When ordered Ba$_{0.5}$Sr$_{0.5}$TiO$_{3}$ (Fm-3m) is calculated with r²SCAN (remark: doubtful: it includes the strain energy of another functional's geometry), the excess enthalpy over a mechanical mixture of I4/mcm SrTiO$_{3}$ and I4/mcm BaTiO$_{3}$ is 8.912 meV per atom.